## (Zn, Hf)-codoped w-Al$_{0.75}$Sc$_{0.25}$N with Zn on 2.08% and Hf on 2.08% of cation sites, relaxed lattice parameters and positions (zero stress), one Al$_{34}$Sc$_{12}$HfZnN$_{48}$ SQS, no configurational averaging
hybrid DFT (HSE06) results
remark: this method missed its lab check
calculated band gap (counting any defect levels): 4.61 eV

## trigonal SiO$_{2}$ (silica) (P3$_{1}$21), α-quartz phase, tensile loading in the [10-11] direction, remaining stresses relaxed to zero
DFT (r2SCAN) results
remark: the indices depend on the axes' setting, which may be turned 180° about c from the usual one
transverse strain (perpendicular to the load and to [-12-10], at 27.5% tensile strain): -7.5 %
transverse strain (perpendicular to the load and to [-12-10], at 30% tensile strain): -7.9 %
transverse strain (perpendicular to the load and to [-12-10], at 32.5% tensile strain): -8.2 %
transverse strain (perpendicular to the load and to [-12-10], at 35% tensile strain): -8.6 %
transverse strain (perpendicular to the load and to [-12-10], at 37.5% tensile strain): -8.6 %

## thermal ALD of Al3Ti on Al-terminated Al3Ti(110) from TiBr4, then Al(CH3CH(CH2)CH3)3, doses: 10 Pa for 2 s then 100 Pa for 10 s, with 5 s purges
a mean-field microkinetic model on rev-vdW-DF2 (worse than guessing on published processes) results
remark: this model missed its lab check; whether it grows is reversed if a metal atom can join or leave the film with one halogen; the cycles deposit an excess of the co-reactant's metal, off the film's composition; the co-reactant alone keeps depositing its own metal; the outcome rests on a by-product's vapour pressure, which is very unsure
net Al growth per cycle (200 °C): 660 atoms/nm²
net Ti growth per cycle (200 °C): 2.1 atoms/nm²

## reaction RuH2(PF3)4(g) + 1/8 chd(g) → Ru(s) + 4 PF3(g) + 3/4 CH4(g), chd: 1,3-cyclohexadiene
CCSD(T) with measured sublimation enthalpies results
reaction enthalpy at 298 K: 1.58 eV

## gas-phase reaction GaH2(NEt2) → GaH2 + NEt2
ωB97M-V//PBE0-D3(BJ) results
remark: not checked against measurements
bond dissociation enthalpy at 298 K: 328.0 kJ/mol
Gibbs energy of reaction at 298 K and 1 bar: 276 kJ/mol
Gibbs energy of reaction at 500 K and 1 bar: 241 kJ/mol
Gibbs energy of reaction at 700 K and 1 bar: 206 kJ/mol

## the gas-phase dissociation MgCl(NEt2)⁻ → Mg(NEt2)⁻ + Cl
ωB97M-V//ωB97X-D3(BJ) results
remark: not checked against measurements
dissociation energy at 0 K: 4.34 eV

## polar orthorhombic (Pca21) Hf0.5Zr0.5O2 with Gd on 6.25% of the cation sites and F on 3.12% of the anion sites, stress-free, one quasi-random Hf15Zr15Gd2O62F2 cell, uniform polarization reversal with the polar and spacer layers swapping roles
DFT (PBEsol) results
remark: the same calculation in r2SCAN+rVV10 missed its lab check; real films switch at far lower fields
intrinsic coercive field from the path's steepest slope (forward): 12.5 MV/cm
intrinsic coercive field from the path's steepest slope (backward): 8.0 MV/cm

## the gas-phase dissociative electron attachment e⁻ + InMe(CF3) → In(CF3) + CH3⁻
PBE0-D3(BJ)//ωB97X-D3(BJ) results
remark: not checked against measurements
thermochemical threshold energy at 0 K: 1.06 eV

## bare m-HfO$_{2}$(001) surface, etch step Br2(g) → Br (on 1 Hf and 1 O) + Br (on 2 Hf) (Br2 breaking its Br-Br bond), 1.06 nm^2 surface supercell
rev-vdW-DF2//r²SCAN+rVV10 results
remark: not checked against measurements; a higher saddle may lie on the way; the saddle covers only a later part of the step; the saddle covers only part of the step; the surface is metastable, as it has a lower form
reverse barrier: 0.39 eV

## gaseous Te(vinyl)2, name: divinyltellurium
ωB97M-V without VV10//ωB97X-D3(BJ) results
dipole moment: 0.84 D

## YRe4Si2 (P42/mnm), r2SCAN structure
PBEsol + Boltzmann transport with a constant mean free path results
remark: not checked against measurements
transverse orbital magnetoresistance Δρ/ρ (averaged over three axes, with field times mean free path at 100 T nm): 1.3 %
transverse orbital magnetoresistance Δρ/ρ (averaged over three axes, with field times mean free path at 1000 T nm): 41 %
longitudinal orbital magnetoresistance Δρ/ρ (averaged over three axes, with field times mean free path at 100 T nm): 0.67 %
longitudinal orbital magnetoresistance Δρ/ρ (averaged over three axes, with field times mean free path at 1000 T nm): 18 %

## an isolated pair of neutral Rh and In atoms, lowest electronic state found, the interaction energy over the bare nuclei's repulsion
scalar-relativistic r²SCAN results
remark: not checked against measurements
screening function (0.8 Å apart): 0.0152
screening function (0.9 Å apart): 0.0106
screening function (1 Å apart): 0.00758
screening function (1.1 Å apart): 0.00542
screening function (1.2 Å apart): 0.00386
screening function (1.3 Å apart): 0.00270